Calculated properties

Q: What does r2SCAN+rVV10, for the best-conducting or the mean polarisation give for Ba2NaO (space group Cmme, orthorhombic)?
A: The ħω_p of the lowest plasmon (most conductive polarisation or polarisation average) is 3.09 eV.

Q: What does r2SCAN+rVV10 give for a (0001)-oriented surface of 2H-MoSe2?
A: The surface formation energy is 0.19 J/m2.

Task: estimate the Boltzmann equation in r2SCAN+rVV10 result for KInTe2 (space group I4/mcm).
Answer: off-diagonal share of the lattice thermal conductivity at 300 K from r2SCAN Boltzmann transport 3.00 %, lattice thermal conductivity anisotropy ratio κ_max/κ_min at 300 K (BTE, r2SCAN) 2.82, lattice thermal conductivity along the least conductive direction at 300 K (BTE, r2SCAN) 1.10 W/(m K), average phonon linewidth-to-frequency ratio at 300 K from the Boltzmann transport equation with r2SCAN 2.40 % and lattice thermal conductivity (κxx + κyy + κzz)/3 at 300 K (r2SCAN, BTE) 1.76 W/(m K)

Q: What does r2SCAN+rVV10 give for μ-Co7Ta6?
A: The mass density is 14.34 g/cc, the decomposition energy ΔEd (compound minus competing phases) is 55 meV atom⁻¹, the atomization energy per atom is 6.67 eV/atom and the DOS at EF is 0.82 per eV per atom.

In the lab, Zn2SiO4 (R-3) shows a formation enthalpy of -1636.7 kJ/mol (298 K).
Q: What does HSE06 give for Zn2SiO4 (space group I-42d)?
A: The formation energy from the elements is -2.15 eV/atom.

Q: What does G₀W₀@r2SCAN give for In3GaSb4 (space group P-43m)?
A: The G0W0 onset of fast impact ionisation for electrons is 4.82 eV, the calculated G₀W₀ QP energy gap taken as input to the ionization rates is 0.32 eV, the onset of fast hole impact ionization (II) in one-shot GW is 3.6 eV and the G_0W_0 lifetime τe at E − E_CBM = 15 eV is 0.48 fs.

Task: estimate the r2SCAN+rVV10 result for AgS2 (space group Pa-3).
Answer: cell volume per atom 19.5 Å3/atom

Task: estimate the HSE06 result for Pb3RaO4 (space group P-62c, hexagonal).
Answer: cell volume per atom 22.1 Å3/atom

Task: estimate the r2SCAN result for Pd2Mg (space group Pnma, orthorhombic).
Answer: mass density 8.59 g/cc, decomposition energy ΔEd (compound minus competing phases) -12 meV atom⁻¹, atomization energy per atom 3.89 eV/atom and DOS at EF 0.20 per eV per atom

Q: What does DD-r2SCANH with spin-orbit coupling give for ilmenite-type CdGeO3?
A: The DD-r²SCANH Eg(min. direct) − Eg(fundamental) is 0.15 eV.

Task: estimate the r2SCAN+rVV10 result for HgTe2O2F10 (space group C2/c, monoclinic).
Answer: calculated energy gap 3.14 eV

Measurements on SnLi2Se3 (monoclinic) find a density of 4.078 g/cm³ (single crystal, calculated from X-ray cell).
Task: estimate the r2SCAN+rVV10 result for SnLi2Se3 (space group Cc, monoclinic).
Answer: mass density 4.05 g/cc, decomposition energy ΔEd (compound minus competing phases) -7 meV atom⁻¹ and atomization energy per atom 3.42 eV/atom

Q: What does Boltzmann equation in r2SCAN give for W5N6 (space group P63/mcm, hexagonal) (temperature: 300, grain: 20) (remark: without scattering by electrons; metallic, and in good metals electrons carry most of the heat; the lattice part leaves out scattering by electrons, so may be too high)?
A: The lattice thermal conductivity (κxx + κyy + κzz)/3 at 300 K (r2SCAN, BTE) is 14.05 W/(m K), the lattice thermal conductivity along the least conductive direction at 300 K (BTE, r2SCAN) is 7.35 W/(m K), the lattice thermal conductivity anisotropy ratio κ_max/κ_min at 300 K (BTE, r2SCAN) is 2.37 and the mean phonon thermal conductivity κph at 300 K and 20 nm grain size calculated with the r2SCAN functional is 6.15 W/(m K).

Q: What does r2SCAN give for 2H delafossite AlAuO2?
A: The formation energy from the elements is -2.08 eV/atom.

Q: What does r2SCAN give for TiNbN2 (space group P4/mmm)?
A: The cell volume per atom is 10.2 Å3/atom.

Q: What does r2SCAN give for Pb7Hg4Ba3 (space group C2/m, monoclinic)?
A: The shear modulus is 12 GPa and the Young's modulus of elasticity is 32 GPa.

Q: What does time-dependent r2SCAN give for Al2Mn3B2 (space group Cmmm, orthorhombic)?
A: The energy loss at the strongest EEL peak by time-dependent density functional theory is 21.2 eV.

Q: What does r2SCAN+U give for Mg5Li2Si4O14 (space group P-1, triclinic) (no spin)?
A: The bulk modulus B is 87 GPa.

Q: What does r2SCAN give for umangite (Cu3Se2) (remark: the magnetic order is undecided)?
A: The maximum local moment m_max is 0.12 μB, the spontaneous magnetization is 0.07 T, the spin polarization ratio at the Fermi energy (absolute value) is 25 % and the FM stabilisation energy against the most favourable competing order is 2 meV per magnetic atom.

Task: estimate the r2SCAN result for the (130) surface of Ti3SnN (space group Cmcm).
Answer: workfunction 3.98 eV

Task: estimate the r2SCAN result for Sc6ZnS4 (space group Cmcm, orthorhombic).
Answer: r2SCAN square-wire resistivity ρ (w = 8 nm, T = 300 K, any SOC correction included) 84.4 μΩ·cm, Drude relaxation time at 300 K (r2SCAN, with any spin-orbit correction) 9.5 fs, electrical resistivity due to phonon scattering at 77 K in the Ziman approximation, using r2SCAN with any correction for spin-orbit interaction 10.58 μΩ·cm, r2SCAN plasma energy including any spin-orbit correction 2.55 eV, temperature coefficient of resistivity (TCR) due to electron-phonon scattering at 300 K 0.375 % per K and maximum-to-minimum directional resistivity ratio from r2SCAN with any spin-orbit coupling correction 1.64

Task: estimate the PET-MAD, anharmonic (SCPH), static frequency at 300 K, on a structure that the potential relaxed and DFT didn't result for Ga3LaB4O12 (space group R32, rhombohedral) (temperature: 300).
Answer: static frequency of the lowest-lying zone-centre optic mode at 300 K by SCPH with a machine-learning interatomic potential 24 cm-1

Q: What does perturbation theory (r2SCAN) give for AgIn2AsTe2 (space group Cc) (temperature: 600, bands: hse06, carriers: electrons, doping: 19)?
A: The ion-clamped dielectric constant passed to AMSET is 11.5.

Q: What does r2SCAN give for PtLa4Te3 (space group Cmmm, orthorhombic)?
A: The total magnetic moment per atom is 0.00 Bohr magnetons per atom.